Calculated properties

We ran DFT (LDA) on HfZrTaTe₂Se₄ (space group Cm) (remark: doubtful: it includes the strain energy of another functional's geometry) and found that its energy of mixing from HfZrTaTe6 and HfZrTaSe6 in the Cm structure is 14.39 meV/atom.
We ran PET-OMat-S (machine-learned potential) on HfZrTaTe4Se2 (space group Cm) (remark: doubtful: it includes the strain energy of another functional's geometry) and found that its energy of mixing from HfZrTaTe6 and HfZrTaSe6 in the Cm structure is 0.925 meV/atom.